At the r2SCAN meta-GGA level, Y<sub>3</sub>N<sub>2</sub> (P-3m1, No. 164) shows a phonon-limited resistivity at 300 K of 28.6 μΩ cm.
According to r2SCAN+D3(BJ), 2H-WS2 (P63/mmc) (-0.75% biaxial strain in the (0001) plane) has an energy relative to the unstrained cell of 2.112 meV/atom and a mean in-plane stress, positive in tension of -2.416 GPa.
According to PET-MAD-S 1.6 (machine-learned potential), CdZn<sub>3</sub>S<sub>2</sub>Se<sub>2</sub> (Pm, No. 6) (remark: without LO-TO splitting) has a top optical phonon of 318 cm-1.
At the DFT (PBEsol) level, Ba<sub>2</sub>AgAuO<sub>4</sub> (C2/m, No. 12) shows a density of 7.687 g/cm³, a mean distance to the nearest neighbour of 2.190 Å, a lattice constant a of 7.577 Å, a lattice constant b of 9.664 Å, a lattice constant c of 3.797 Å and a β of the conventional cell of 90.79 °.
At the DFT (PBEsol) level, PtAu (P6<sub>3</sub>/mmc, No. 194) shows an energy of formation of 0.04 eV/atom.
According to DFT (PBEsol), Ca<sub>2</sub>HFCl<sub>2</sub> (P-4m2, No. 115) has a theoretical smallest direct gap of 4.225 eV.
According to r2SCAN+D3(BJ), NbS<sub>2</sub>F<sub>2</sub> (P-1, No. 2) (under 2 GPa) has a lattice constant a of 5.243 Å, a lattice constant b of 5.820 Å, a lattice constant c of 6.517 Å, a density of 4.115 g/cm³, a mean distance to the nearest neighbour of 2.070 Å and a shortest distance from Nb to its first shell of neighbours of 2.106 Å.
According to r2SCAN meta-GGA, Cs<sub>2</sub>TeF<sub>4</sub>Br<sub>2</sub> (I4/mmm, No. 139) has a volume of 31.7 Å³/atom.
At the HSE06 hybrid DFT level, Zr3N4 (R-3m) (-0.8% biaxial strain in the (0001) plane) shows a theoretical smallest direct gap of 2.122 eV. In experiments on unstrained Zr3N4 (cubic (c-Zr3N4), I-43d), the band gap is 1.6 eV.
According to MACE-MPA-0 (machine-learned potential), WTi<sub>2</sub>ZrC<sub>4</sub> (R3m, No. 160) has an elastic constant C44 of 210.8 GPa, a Poisson's ratio (Hill average) of 0.241, a longitudinal speed of sound in a polycrystal of 8.102 km/s, a transverse speed of sound in a polycrystal of 4.731 km/s and an elastic Debye temperature of 704.1 K.
According to r2SCAN meta-GGA, V2MoAl (Ama2) has a volume of 14.2 Å³/atom.
According to DFT-LDA, TiZn<sub>2</sub>Si (P4/mmm, No. 123) has an elastic Debye temperature of 510.2 K.
At the PET-OMat-S (machine-learned potential) level, Ir<sub>4</sub>PdPt<sub>3</sub> (I4/mmm, No. 139) shows a volume of 15.0 Å³/atom.
According to r2SCAN meta-GGA, IrPt<sub>2</sub> (C2/m, No. 12) has a volume of 14.9 Å³/atom.
According to DFT-LDA, Rb<sub>2</sub>K<sub>2</sub>BeP<sub>2</sub> (R-3m, No. 166) has a hole mass (harmonic mean over directions) of 1.543 m_e and a highest zone-centre vibration of the computed cell of 878.2 cm⁻¹.
At the DFT-LDA level, Zn4S2SeTe (Pm) (-1.6% uniaxial strain along [100]) shows an energy relative to the unstrained cell of 2.042 meV/atom and a uniaxial stress, positive in tension of -1.918 GPa.
At the PET-OMat-S (machine-learned potential) level, MnNi<sub>5</sub> (P-6m2, No. 187) shows a volume of 10.8 Å³/atom.
According to r2SCANh, vacancy-ordered double perovskite Cs<sub>2</sub>HfBr<sub>6</sub> (relaxed from I4/m) has a theoretical band gap of 4.36 eV.
According to PET-OMat-S (machine-learned potential), TiNb<sub>2</sub>Al<sub>9</sub> (Fmmm, No. 69) (under 10 GPa) has a volume of 14.9 Å³/atom.
According to HSE06 hybrid DFT, ScGe (Cmcm, No. 63) ((001)-plane biaxial strain: -0.8%) (remark: without LO-TO splitting) has a top optical phonon of 274 cm-1.
At the DFT (PBEsol) level, YLuCu2Te4 (P2/m) shows a bulk modulus of 48 GPa.
According to MACE-MPA-0 (machine-learned potential), Li3Lu2ScSe6 (P-31m) has a volume of 22.0 Å³/atom.
At the vdW-DF3-opt2 level, HgZnSeTe (I2<sub>1</sub>2<sub>1</sub>2<sub>1</sub>, No. 24) (under 8 GPa) (remark: doubtful: the gap is so narrow that the bands may be crossed or inverted) shows a theoretical smallest direct gap of 0.141 eV.
According to optB88-vdW, In2ZrF6 (P-3m1) (-3.6% biaxial strain in the (0001) plane) has a lowest optical phonon at the zone centre (negative if imaginary) of 34.68 cm⁻¹.